Ba2 Ga3 Pt4 Sb1 (C222), substitutional zinc on the platinum site (Zn_{Pt}) (site 1 of 3), 1/12 substitution by DFT-HSE06 -> substitutional energy 1.32 eV
Cd2 Mg1 S1 Te2 (P3m1) by DFT (LDA) (remark: doubtful: it includes the strain energy of another functional's geometry) -> E_form -0.55 eV atom⁻¹
Mn1 N1 (I4/mmm), substitutional sulfur on the nitrogen site (S_{N}), 1/16 substitution by DFT-PBEsol -> DOS within ~0.4 eV of EF 0.565 states/eV per atom, spin polarisation in the vicinity of the Fermi level 0.11 %, total magnetic moment per cell 0.516 μ_B, maximum spin magnetic moment on a single atom 2.883 μ_B
(100) Ir2 Np1 Si2 surface (P4/nmm), thickness t = 8.2 Å by DFT-PBEsol (remark: not the ground state) -> DOS within ~0.2 eV of EF 1.891 states/eV per atom, spin polarisation in the vicinity of the Fermi level 70.89 %, maximum spin magnetic moment on a single atom 3.533 μ_B
As1 Bi1 Cs2 Sr2 (P4mm), substitutional tellurium on the bismuth site (Te_{Bi}), 1/4 substitution by r²SCAN+D3(BJ) -> substitutional energy -0.62 eV
hexagonal perovskite Ba3LaRu2O9, neutral silver at an interstitial site (Ag_{i}), simulation box of 30 atoms by HSE03 -> total magnetic moment per cell 5 μ_B, maximum spin magnetic moment on a single atom 1.069 μ_B
Ga1 In1 P2 (R3m), neutral phosphorus on the indium site (P_{In}) (site 1 of 4), 48-atom host supercell, chemical potentials taken from the elemental phases by GAM (remark: doubtful: it includes the strain energy of another functional's geometry) -> E_form 1.89 eV
Au3 Pd4 Sc1 (I4/mmm) by DFT-r2SCAN -> DOS within ~0.2 eV of EF 0.282 states/eV per atom
Mo1 Si1 Ta1 (P-62m), substitutional antimony on the silicon site (Sb_{Si}) (6-fold site), 1/9 substitution by r²SCAN+SOC -> DOS within ~0.4 eV of EF 0.325 states/eV per atom
(100) B2 Ni5 Zr1 surface (Immm), thickness t = 8.4 Å by DFT-r2SCAN -> average nearest-neighbor distance 2.073 angstrom, geometric slab thickness excluding atomic radii 6.847 angstrom, smallest interatomic separation 1.975 angstrom
NiWO4 (P21/c), (001) surface, 5.0 Å film by PBEsol+U -> ionization potential 6.81 eV
(100) Cd1 H1 K2 Sb1 surface (P2_1/m), thickness t = 14.1 Å by DFT-PBEsol -> specific surface energy 0.16 J m⁻²
Br1 Cs1 O4 (I4_1/amd), neutral oxygen vacancy (V_{O}), simulation box of 24 atoms by DSH -> theoretical largest Eg near the Fermi energy 8.213 eV, theoretical occupied-unoccupied gap 8.213 eV
MgHgS2 (I-42d), neutral Mg vacancy, 40-atom cell by DFT-r2SCAN -> total magnetic moment per cell 1.953 μ_B, maximum spin magnetic moment on a single atom 0.230 μ_B
(100) Ir2 Pd1 Si2 surface (P4/mbm), thickness t = 17.5 Å by DFT-r2SCAN -> theoretical band gap 0.00 eV
RuOsTe4 (P2/m), neutral Ru vacancy, 24-atom cell, from the pure elements by r²SCAN+rVV10 (remark: doubtful: it includes the strain energy of another functional's geometry) -> E_form 2.21 eV